| compound | symmetry | case | theory | remark | result |
|---|---|---|---|---|---|
| Mg5Sb | Cmmm | - | rMS-RPBEl | - | density of states within about 0.4 eV of the Fermi energy 0.394 states/eV per atom |
| ordered In0.4Al0.6N | I-4m2 | neutral Al antisite on the In site (AlIn), 50-atom supercell | HSE06 hybrid DFT | - | calculated maximum gap around the Fermi energy 2.741 eV; calculated HOMO-LUMO gap 2.741 eV |
| Sn5Mg | P-62m | - | MACE-MPA-0 (machine-learned potential) | - | average volume per atom 26.5 Å³ per atom |
| WSnS4 | Pmmn | - | r²SCAN+rVV10 | - | cell length a 3.363 Å; cell length b 11.97 Å; c 6.245 Å; density 5.690 g/cm³; avg. NN distance rNN 2.445 Å; avg. interlayer spacing 5.987 Å |
| B2 InPd | - | In-site Na (NaIn), substitution level 1/16 | BEEF-vdW | - | density of states within about 0.4 eV of the Fermi energy 0.383 states/eV per atom |
| monoclinic arsenic tritelluride | - | Te-site Re (ReTe) (site 1 of 3), substitution level 1/18 | PET-OMat-S (machine-learned potential) | doubtful: it includes the strain energy of another functional's geometry | substitutional energy 2.64 eV |
| Pt3MnO8 | - | neutral missing O atom (VO) (next to 3 Pt) in a sheet, 36-atom supercell | HISS | not the ground state | calculated maximum gap around the Fermi energy 3.037 eV; calculated HOMO-LUMO gap 3.037 eV; M_tot per cell 9 Bohr magnetons; maximum spin magnetic moment on a single atom 2.931 Bohr magnetons |
| SnVSe4 | P2/m | - | HSEsol | - | calculated energy band gap 0.00 eV |
| CdInPSe | R3m | - | r²SCAN+D4 | - | average volume per atom 26.9 Å³ per atom |
| NiPt6Co2 | Fmmm | (010) facet, 11.2 Å thick layer | GGA-PBEsol | - | work function 5.55 eV |
| Ru7Hf4Ge6 | Im-3m | neutral Ru antisite on the Hf site (RuHf), relative to the pure elements, supercell of 34 atoms | HSE06 hybrid DFT | doubtful: it includes the strain energy of another functional's geometry | formation enthalpy 4.47 eV |
| Zn7S4Se3 | R3 | neutral missing S atom (VS) (site 2 of 2), relative to the pure elements, supercell of 28 atoms | r²SCAN+D4 | - | formation enthalpy 4.23 eV |